Simulation summary

With PBEsol, we obtain for the band of the Si-Si stretch of SiH2 bonded to two Si (mixed with the motion of the slab's own bonds; the higher in wavenumber of 2 such; one mode per cell) at the reacting site after the step SiH2(g) → SiH2* (at the two atoms of one dimer (bare Si and bare Si)) on clean Si(001)-2×1 (2.4 nm² cell) (remark: the product may have lower forms) a d_avg of the bonds involved in the stretching mode of 2.328 angstrom.